r2SCAN+rVV10 predicts that the reaction Si-O + NH3 → Si-NH2 + H-O of one molecule with one Si-O bond in glassy SiO_x at x = 1.75 (Si40O70 structural model) (one bond chosen as representative, 1.61 Å long, coordination 4 O at the attacked Si and 2 Si at the leaving O, angle at that O 142°) (remark: barely checked against measurements; the glass is a bond-switching model; other bonds change too; probably about 0.2 eV too low, to judge by coupled cluster on molecules; includes the molecule's move from another atom, where it may react more easily) has a ΔE‡ relative to the molecule's lowest minimum beside the bond of 2.16 eV.
r2SCAN+rVV10 gives a surface O atom (bonded to H and 2 Hf; accepting an H bond from O, donating an H bond to O; 0.2 Å below the adsorbate-free surface's top heavy atom) beside reacted acetic acid (split into C2H3O2 (on Hf) and H (on O)) on HfO2(001) (monoclinic, hydroxylated, bridging OH at 7.6 nm⁻²) (coverage = 0.95/nm2) (remark: other products may be lower) a length of the O–H bond of 1.01 Å, a d_min(O–Hf) of 2.12 Å, a maximum bond distance r_max(O–Hf) of 2.13 Å, a r(H···A) as hydrogen-bond acceptor from O–H of 1.81 Å and a H···O distance of the donated hydrogen bond of 1.59 Å.
r2SCAN gives an In atom (bonded to 4 O; 3.27 Å from the defect) at an O vacancy (charge +2; the missing O was bonded to 3 In; nearest metals In at 2.2 Å, In at 2.4 Å, In at 2.6 Å, In at 3.2 Å and Zn at 3.3 Å) in amorphous InZnO_x (In/Zn = 2/1) (remark: not checked against measurements; a learned potential made the glass; without the cell's charged background, about 0.2 eV higher per unit of positive charge; with the core hole its sign may differ) an In 1s BE shift (initial state only) vs. mean In BE of the defect-free film of 0.53 eV and an initial-state ΔBE(In 1s) vs. the same atom without the defect of 0.14 eV.
transition-state theory on optB88-vdW//r2SCAN+rVV10 predicts that the reaction [C8H19O3P]* + Mo(CO)6 → [C8H19O3P]Mo(CO)5* + CO at a full inhibitor layer of octylphosphonic acid (bound by OctPO3H2 → PC8H18O3* + ½ H2; 5.4 per nm²) on clean tungsten (110) surface (1.48 nm² supercell, gas pressure 10 Pa) (remark: not checked against measurements; from a constrained structure, not a true saddle; with estimated vibrations) has an Arrhenius activation energy of the reaction from the adsorbed state at 250 °C of 6.96 eV, a log k (base 10, k in s⁻¹) for the surface reaction from the adsorbed state at 250 °C of -57.1 and a log10 γ (γ = reaction probability per collision) at 250 °C of -67.7.
HSE06 gives a Si dangling bond (backed by two Si and one O) near the interface of Al2O3 on Si(001) (0.6 Å into the Si from interface 2, the lower (001) face of Si against Al2O3, total charge +1, reaction: Si-H + H on an anion → bare Si + H2) (remark: one path at one site in one model; the reactants have a lower arrangement; this method missed its lab check) a forward reaction barrier of 0.41 eV and a total-energy change from initial to final state of 0.13 eV.
LDA gives magnesium-doped HfO2, antipolar orthorhombic phase (Pbca), 3.12% of cation sites doped, 1.56% of oxygen sites vacant as compensation (in-plane lattice fixed to the polar phase's (001) plane at -1% biaxial strain, most stable orientation of this phase, one Hf31MgO63 special quasirandom structure) (remark: not checked against measurements) an energy referenced to the polar Pca21 film of -19.9 meV per formula unit.
binary-encounter-Bethe (BEB) theory on Hartree-Fock orbitals with an ωB97M-V threshold gives gaseous SrBr (name: strontium monobromide) (remark: not checked against measurements) a maximum total electron-impact ionization cross section of 10.3 Å² and an electron energy at the peak of the ionisation cross section of 40 eV.
r2SCAN gives atomically smooth, adsorbate-free Ir-terminated IrAl(111) with the CsCl structure ((1×1) slab) an outermost interlayer spacing change (+ expansion, − contraction) of -33.7 %.
ωB97M-V/C-PCM//B3LYP-D4 gives aqueous-phase Si–Br bond breaking induced by the OH⁻ ion in SiH(SiH3)2–Br (model cluster for halogen-etched silicon) (3 extra explicit H2O, [etchant] = 1 M, direct route, no adduct) (remark: this method missed its lab check; rough, as its top isn't a saddle) a largest free energy barrier at 25 °C measured from the reactants or any preceding minimum of 37.5 kJ mol⁻¹ and a lg(k/s⁻¹) per bond from Eyring theory at 25 °C and c(etchant) = 1 mol/L of 6.2.
unimolecular rate theory on CCSD(T)//PBE0-D3(BJ) gives gaseous Pt(acac)2 (10 Pa in 100 Pa of N2, acac: acetylacetonate) (remark: the same calculation in ωB97M-V missed its lab check on main-group rates) a log10 of the upper limit to the total single-step unimolecular decomposition rate in s⁻¹ at 100 °C of -20.9, a log10 of the upper limit to the total single-step unimolecular decomposition rate in s⁻¹ at 200 °C of -11.7, a log10 of the upper limit to the total single-step unimolecular decomposition rate in s⁻¹ at 300 °C of -5.7, a log10 of the upper limit to the total single-step unimolecular decomposition rate in s⁻¹ at 400 °C of -1.5 and a lower bound on the temperature at which the total one-step unimolecular decomposition rate reaches 0.01 s⁻¹ of 385 °C.
LC-ωPBE-D3(BJ)/SMD//B3LYP-D4 predicts that the rupture of the Ge–H bond of the Ge model cluster Ge(GeH3)2(OH)–H by HF(aq) (3 extra explicit H2O, [etchant] = 1 M, direct route, no adduct) (remark: this method missed its lab check) has a G_rel of the reactant complex (RC) at 25 °C, with the infinitely separated reactants set to zero of 17.2 kJ mol⁻¹, a transition-state Gibbs energy with respect to the separated reactants at 25 °C (Ge-F bond forming, Ge-H bond breaking, hydrogen transfer) of 130.6 kJ mol⁻¹ and a relative Gibbs energy of the post-reaction complex (25 °C, separated reactants as zero) of -4.3 kJ mol⁻¹.
harmonic transition-state theory on rev-vdW-DF2 gives the reaction AlH(acac)* → Al(acac)* + H* on Ru(0001) (acac: acetylacetonate) (remark: this method missed its lab check on barriers) a log10(kf/s⁻¹) at 200 °C of 13.0, a log10(kf/s⁻¹) at 300 °C of 13.1, a log10(kf/s⁻¹) at 400 °C of 12.9 and a log10 of the backward rate constant in site⁻¹ s⁻¹ at 300 °C and unit coverages of 13.0.